{"compound": "C18H10F2N2O4", "space_group": "P2_1/c, monoclinic", "system": "P = 2 GPa", "method": "rVV10", "minimum optical phonon frequency ω_min at the Γ point (imaginary modes negative) [cm-1]": 28.38}
{"compound": "C24H10F24N10Rh2", "space_group": "P-1", "method": "rVV10", "minimum optical phonon frequency ω_min at the Γ point (imaginary modes negative) [cm-1]": 23.72}
{"compound": "Ir3Pt4", "space_group": "Imm2, orthorhombic", "method": "SevenNet-0 (machine-learned potential)", "minimum optical phonon frequency ω_min at the Γ point (imaginary modes negative) [cm-1]": 36.51}
{"compound": "MgZrCuRh", "space_group": "P-42m", "method": "MACE-MPA-0 (machine-learned potential)", "minimum optical phonon frequency ω_min at the Γ point (imaginary modes negative) [cm-1]": 42.93}
{"compound": "CoGa10La2", "space_group": "I4/mmm, tetragonal", "method": "MACE-MPA-0 (machine-learned potential)", "minimum optical phonon frequency ω_min at the Γ point (imaginary modes negative) [cm-1]": 23.23}
{"compound": "B4Fe3Mo", "space_group": "Pm, monoclinic", "method": "PET-OMat-S (machine-learned potential)", "minimum optical phonon frequency ω_min at the Γ point (imaginary modes negative) [cm-1]": 158.5}
{"compound": "CN2Ti3W", "space_group": "Imm2, orthorhombic", "method": "PET-OMAD-S (machine-learned potential)", "minimum optical phonon frequency ω_min at the Γ point (imaginary modes negative) [cm-1]": 110.9}
{"compound": "Ba4O5Sr", "space_group": "I4/m, tetragonal", "method": "DFT-PBEsol", "minimum optical phonon frequency ω_min at the Γ point (imaginary modes negative) [cm-1]": 52.55, "⟨ε∞⟩": 4.226, "zero-frequency electronic refractive index (directional average)": 2.056}
{"compound": "Co9FeTi2", "space_group": "P4/mmm, tetragonal", "method": "DFT-r2SCAN", "remark": "doubtful", "minimum optical phonon frequency ω_min at the Γ point (imaginary modes negative) [cm-1]": 112.2}
{"compound": "Pt2S3Se3Ti", "space_group": "P3m1, trigonal", "method": "rVV10", "minimum optical phonon frequency ω_min at the Γ point (imaginary modes negative) [cm-1]": 26.85}
{"compound": "VW3Zr2", "space_group": "P4/mmm, tetragonal", "method": "MACE-MPA-0 (machine-learned potential)", "minimum optical phonon frequency ω_min at the Γ point (imaginary modes negative) [cm-1]": 55.38}
{"compound": "Al5LaPd", "space_group": "P4/mmm, tetragonal", "method": "DFT-r2SCAN", "minimum optical phonon frequency ω_min at the Γ point (imaginary modes negative) [cm-1]": 120.3}
{"compound": "CI2La2", "space_group": "P-3m1, trigonal", "method": "SevenNet-l3i5+D3(BJ) (machine-learned potential)", "minimum optical phonon frequency ω_min at the Γ point (imaginary modes negative) [cm-1]": 46.84}
{"compound": "C10H6O6", "space_group": "C2/c, monoclinic", "method": "PET-OMAD-S+D3(BJ) (machine-learned potential)", "minimum optical phonon frequency ω_min at the Γ point (imaginary modes negative) [cm-1]": 56.67}
{"compound": "Ag8Ta", "space_group": "I4/mmm, tetragonal", "method": "DFT-PBEsol", "minimum optical phonon frequency ω_min at the Γ point (imaginary modes negative) [cm-1]": 75.43}
{"compound": "Cu9In2Ge", "space_group": "P4/mmm", "method": "DFT-PBEsol", "minimum optical phonon frequency ω_min at the Γ point (imaginary modes negative) [cm-1]": 71.77}